Simulation summary

## AlAu6Ba2Si in Immm
DFT-r2SCAN results
reflectivity (450 nm): 40 %
reflectivity (550 nm): 45 %
reflectivity (633 nm): 53 %
reflectivity (650 nm): 52 %

## NbZrSi2 in Pmc21
DFT-r2SCAN results
reflectivity (450 nm): 46 %
reflectivity (550 nm): 49 %
reflectivity (633 nm): 52 %
reflectivity (650 nm): 53 %

## ZnCuTi4N2 in P-6m2
DFT-r2SCAN results
reflectivity (450 nm): 51 %
reflectivity (550 nm): 47 %
reflectivity (633 nm): 50 %
reflectivity (650 nm): 50 %

## In3Mn2Hf3 in P-62m
DFT-r2SCAN results
reflectivity (450 nm): 49 %
reflectivity (550 nm): 49 %
reflectivity (633 nm): 55 %
reflectivity (650 nm): 57 %